First-principles data

Calculations on Y4Rh [No. 141] with r2SCAN yield a V/N of 30.0 Å3/atom.
Calculations on Mg3PtO2(BO3)2 [C2/m] with HSE06 yield a theoretical E_g^dir of 4.30 eV, a bandgap calculated with spin–orbit coupling (SOC) of 4.17 eV and a theoretical minimum direct band gap with spin-orbit coupling of 4.32 eV.